First-principles data

## YPt3As(100) (I4mm), slab thickness = 4.0 Å
DFT-LDA results
remark: doubtful
density of states within about 0.2 eV of the Fermi level: 0.633 states/eV per atom